{"formula": "Lu₂Si₂O₇", "sg": "No. 92", "case": "point defect V_{Si}⁰, 44-atom cell", "xc": "DFT-PBEsol", "net spin moment of the cell [μB]": 2, "largest spin moment on one atom [μB]": 0.687}
{"formula": "ordered In₀.₅Ga₀.₅S", "sg": "No. 11", "case": "(010) slab, 5.5 Å film", "xc": "vdW-DF3-opt1", "computed smallest direct gap [eV]": 1.671}
{"formula": "ordered Ga₀.₃₇₅Al₀.₆₂₅As₀.₅Sb₀.₅", "sg": "No. 160", "case": "point defect S_{Sb} (site 4 of 4), 1 in 12", "xc": "DFT-r2SCAN", "remark": "doubtful", "substitution energy [eV]": -0.5}
{"formula": "Ta₂VRu₅", "sg": "No. 55", "case": "(100) slab, 8.0 Å film", "xc": "r2SCAN+SOC", "remark": "doubtful: it includes the strain energy of another functional's geometry", "surface energy [J/m2]": 3.2}
{"formula": "Cs₂PbSnGeTe₄", "sg": "No. 8", "xc": "SevenNet-l3i5 (machine-learned potential)", "formation energy [eV/atom]": -0.6}
{"formula": "Ta₂AlC", "sg": "No. 160", "case": "(11-20) slab, 9.2 Å film", "xc": "DFT-PBEsol", "surface energy [J/m2]": 3.1}
{"formula": "Mg₃In", "sg": "No. 194", "case": "point defect Sn_{In}, 1 in 12", "xc": "OFR2", "density of states within about 0.4 eV of the Fermi level [states/eV per atom]": 0.432}
{"formula": "V3Al2C", "sg": "P4132", "case": "N substituting for C, 1 in 4", "xc": "optB86b-vdW", "density of states within about 0.4 eV of the Fermi level [states/eV per atom]": 0.556}
{"formula": "AcScO₃", "sg": "No. 74", "case": "point defect Zr_{Ac}, 1 in 8", "xc": "DFT-HSE06", "computed widest gap near the Fermi level [eV]": 3.960, "computed gap between filled and empty levels [eV]": 1.603, "net spin moment of the cell [μB]": 1}
{"formula": "KGaSe2", "sg": "C2/c", "case": "(001) surface, 21.4 Å film", "xc": "DFT-r2SCAN", "surface energy [J/m2]": 0.3}
{"formula": "Ba₂ZnO₃", "sg": "No. 15", "case": "point defect Na_{Ba} (site 2 of 2), 1 in 8", "xc": "MACE-MPA-0+D3(BJ) (machine-learned potential)", "substitution energy [eV]": 3.0}
{"formula": "AgNCO", "sg": "No. 11", "case": "point defect Ge_{Ag}, 1 in 8", "xc": "DFT-r2SCAN", "remark": "doubtful: it includes the strain energy of another functional's geometry", "substitution energy [eV]": 1.4}
{"formula": "Sc₄RuAg₃", "sg": "No. 123", "case": "(110) slab, 4.6 Å film", "xc": "DFT-HSE06", "remark": "doubtful: it includes the strain energy of another functional's geometry", "surface energy [J/m2]": 1.3}
{"formula": "B20 CoSi", "sg": "P213", "case": "Au substituting for Si, 1 in 16", "xc": "vdW-DF2", "remark": "doubtful: the moment doesn't fit the electron count, so bands are partly filled on this k-mesh", "net spin moment of the cell [μB]": 1.14, "largest spin moment on one atom [μB]": 0.124}
{"formula": "ordered Cd₀.₆₂₅Hg₀.₃₇₅Se₀.₂₅Te₀.₇₅", "sg": "No. 25", "xc": "DFT-r2SCAN", "lattice constant a [Å]": 4.583, "lattice constant b [Å]": 18.37, "lattice constant c [Å]": 6.414}
{"formula": "CaLa₂CoBi", "sg": "No. 123", "xc": "DFT-r2SCAN", "density of states within about 0.4 eV of the Fermi level [states/eV per atom]": 0.542}